DFT results

Compound, Symmetry, Theory, Remark, Result
BaMg3Zn, "P2_1/m, No. 11", r2SCAN meta-GGA, elastically unstable, elastic constant (C46) 11.9 GPa
EuCuIn4, "Cmcm, No. 63", r2SCAN meta-GGA, -, elastic constant (C11) 95.2 GPa; elastic constant (C12) 30.6 GPa; elastic constant (C13) 45.0 GPa; elastic constant (C22) 102 GPa; elastic constant (C23) 29.6 GPa; elastic constant (C33) 87.4 GPa
Ca3Ni6Zn2, "Im-3m, No. 229", r2SCAN meta-GGA, -, elastic constant (C11) 133 GPa; elastic constant (C12) 64.4 GPa; elastic constant (C44) 55.3 GPa
Tm2Co3Ga9, "Cmcm, No. 63", r2SCAN meta-GGA, -, elastic constant (C11) 238 GPa; elastic constant (C12) 98.8 GPa; elastic constant (C13) 57.0 GPa; elastic constant (C22) 237 GPa; elastic constant (C23) 65.3 GPa; elastic constant (C33) 218 GPa
Y3Si2O6Cl5, "C2/m, No. 12", r2SCAN meta-GGA, -, elastic constant (C46) 1.0 GPa
Y2AlSi, Amm2, r2SCAN meta-GGA, -, elastic constant (C44) 52.5 GPa; elastic constant (C55) 47.5 GPa; elastic constant (C66) 85.3 GPa
Y6SnAs2Se3, C2/m, r2SCAN+rVV10, -, elastic constant (C11) 174 GPa; elastic constant (C12) 26.7 GPa; elastic constant (C13) 28.9 GPa; elastic constant (C22) 137 GPa; elastic constant (C23) 66.6 GPa; elastic constant (C33) 135 GPa
Sr2MgBiP, "Cmc2_1, No. 36", r2SCAN+rVV10, -, elastic constant (C44) 24.0 GPa; elastic constant (C55) 30.4 GPa; elastic constant (C66) 25.3 GPa
SnGeS2, P21/m, r2SCAN+rVV10, -, elastic constant (C46) 3.7 GPa
AgMnPO4, "P-1, No. 2", r2SCAN+U, -, elastic constant (C44) 33.2 GPa; elastic constant (C55) 20.7 GPa; elastic constant (C66) 21.4 GPa; elastic constant (C14) 10.9 GPa; elastic constant (C15) -11.6 GPa; elastic constant (C16) 7.2 GPa
K2Li14Zr3O14, "Immm, No. 71", r2SCAN meta-GGA, -, elastic constant (C44) 48.5 GPa; elastic constant (C55) 68.5 GPa; elastic constant (C66) 39.6 GPa
Zn2(PO4)(OH), "P-1, No. 2", r2SCAN meta-GGA, -, elastic constant (C45) 8.5 GPa; elastic constant (C46) 13.2 GPa; elastic constant (C56) -0.6 GPa
La3Rh2Cu2Ge2Si2, Immm, r2SCAN meta-GGA, -, elastic constant (C11) 170 GPa; elastic constant (C12) 69.9 GPa; elastic constant (C13) 76.4 GPa; elastic constant (C22) 203 GPa; elastic constant (C23) 69.8 GPa; elastic constant (C33) 178 GPa
C6H10NNaO9S, "P-1, No. 2", r2SCAN+rVV10, -, elastic constant (C44) 8.1 GPa; elastic constant (C55) 9.8 GPa; elastic constant (C66) 13.7 GPa; elastic constant (C14) 1.1 GPa; elastic constant (C15) -3.4 GPa; elastic constant (C16) -3.6 GPa
Cu2GeSe3, "Cmc2_1, No. 36", r2SCAN meta-GGA, -, elastic constant (C11) 114 GPa; elastic constant (C12) 49.3 GPa; elastic constant (C13) 37.1 GPa; elastic constant (C22) 110 GPa; elastic constant (C23) 38.1 GPa; elastic constant (C33) 130 GPa
Sc6MoAs2, P-62m, r2SCAN meta-GGA, -, elastic constant (C11) 145 GPa; elastic constant (C12) 69.8 GPa; elastic constant (C13) 54.9 GPa; elastic constant (C33) 120 GPa; elastic constant (C44) 65.4 GPa
ZnInGaTe3S, P1, r2SCAN+rVV10, -, elastic constant (C11) 52.6 GPa; elastic constant (C12) 25.1 GPa; elastic constant (C13) 29.7 GPa; elastic constant (C22) 54.1 GPa; elastic constant (C23) 29.9 GPa; elastic constant (C33) 52.5 GPa
Ba2Zn2P3, "C2/m, No. 12", r2SCAN+rVV10, -, elastic constant (C44) 43.5 GPa; elastic constant (C55) 35.9 GPa; elastic constant (C66) 31.9 GPa; elastic constant (C15) -3.5 GPa; elastic constant (C25) 2.1 GPa; elastic constant (C35) 5.0 GPa
C2H5N4Cl, "P2_1, No. 4", r2SCAN+rVV10, -, elastic constant (C46) 0.6 GPa
Ni3Rh4Ir2, "C2/m, No. 12", r2SCAN meta-GGA, -, elastic constant (C11) 451 GPa; elastic constant (C12) 202 GPa; elastic constant (C13) 137 GPa; elastic constant (C22) 400 GPa; elastic constant (C23) 207 GPa; elastic constant (C33) 415 GPa
MgHfIn2, P4/mmm, r2SCAN meta-GGA, -, elastic constant (C11) 146 GPa; elastic constant (C12) 40.7 GPa; elastic constant (C13) 53.9 GPa; elastic constant (C33) 150 GPa; elastic constant (C44) 50.9 GPa; elastic constant (C66) 53.7 GPa
CaCu2Ga3, P6/mmm, r2SCAN meta-GGA, -, elastic constant (C11) 148 GPa; elastic constant (C12) 49.1 GPa; elastic constant (C13) 47.4 GPa; elastic constant (C33) 202 GPa; elastic constant (C44) 59.3 GPa
La2WN3, Immm, r2SCAN meta-GGA, -, elastic constant (C44) 91.4 GPa; elastic constant (C55) 61.1 GPa; elastic constant (C66) 75.3 GPa
Mg2Zr4CN, "P-3m1, No. 164", r2SCAN meta-GGA, -, elastic constant (C11) 225 GPa; elastic constant (C12) 68.5 GPa; elastic constant (C13) 37.1 GPa; elastic constant (C33) 177 GPa; elastic constant (C44) 29.7 GPa; elastic constant (C14) 4.7 GPa
CaAg6F12, "P1, No. 1", r2SCAN meta-GGA, -, elastic constant (C11) 55.9 GPa; elastic constant (C12) 32.6 GPa; elastic constant (C13) 44.9 GPa; elastic constant (C22) 68.0 GPa; elastic constant (C23) 47.7 GPa; elastic constant (C33) 104 GPa
Au2ZnBi, "P2_1/m, No. 11", r2SCAN meta-GGA, -, elastic constant (C46) -10.9 GPa
Na4TeO5, "P-1, No. 2", r2SCAN meta-GGA, -, elastic constant (C44) 43.7 GPa; elastic constant (C55) 43.2 GPa; elastic constant (C66) 35.1 GPa; elastic constant (C14) 0.9 GPa; elastic constant (C15) -3.2 GPa; elastic constant (C16) -1.6 GPa
Pd5Ge2, C2/c, r2SCAN meta-GGA, -, elastic constant (C46) 21.7 GPa
TiCuAg, "P4/nmm, No. 129", r2SCAN meta-GGA, -, elastic constant (C11) 183 GPa; elastic constant (C12) 78.1 GPa; elastic constant (C13) 111 GPa; elastic constant (C33) 147 GPa; elastic constant (C44) 69.9 GPa; elastic constant (C66) 43.4 GPa
Mg2C3, C2/m, r2SCAN meta-GGA, -, elastic constant (C46) -7.3 GPa
SrAgAl3, I4mm, r2SCAN meta-GGA, -, elastic constant (C11) 119 GPa; elastic constant (C12) 18.8 GPa; elastic constant (C13) 50.2 GPa; elastic constant (C33) 99.2 GPa; elastic constant (C44) 43.2 GPa; elastic constant (C66) 37.6 GPa
Ca2ZnGa, "Fm-3m, No. 225", r2SCAN meta-GGA, -, elastic constant (C11) 58.3 GPa; elastic constant (C12) 31.4 GPa; elastic constant (C44) 42.4 GPa